Simulation summary

PBEsol gives B4 N1 P3 in P-43m, No. 215 (remark: doubtful: it includes the strain energy of another functional's geometry) an energy relative to the composition-weighted average of BN and BP in their F-43m forms of 342.9 meV atom⁻¹.